VPdSi (Pnma) / DFT (PBEsol) (remark: without LO-TO splitting) / highest optical phonon frequency at Γ 430 cm-1
Zr2HfBiN4 (P2/m) / HSE06 hybrid DFT (remark: without LO-TO splitting) / highest optical phonon frequency at Γ 519 cm-1
Ni4Pd4Fe (C2/m) / DFT (PBEsol) (remark: without LO-TO splitting) / highest optical phonon frequency at Γ 250 cm-1
C14H30Cl2N4O8 (P1), at 3 gigapascals / rVV10 (remark: without LO-TO splitting) / highest optical phonon frequency at Γ 3382 cm-1
B5N3PAs (Imm2) / PET-MAD-S 1.6 (machine-learned potential) (remark: without LO-TO splitting) / highest optical phonon frequency at Γ 1047 cm-1
AuAg9 (Pmmm) / DFT (PBEsol) (remark: without LO-TO splitting) / highest optical phonon frequency at Γ 177 cm-1
Cu2MgGeTe4 (Amm2) / SevenNet-l3i5 (machine-learned potential) (remark: without LO-TO splitting) / highest optical phonon frequency at Γ 256 cm-1
Pd2Pt3Fe2 (C2/m) / EAM (force field) (remark: without LO-TO splitting) / highest optical phonon frequency at Γ 232 cm-1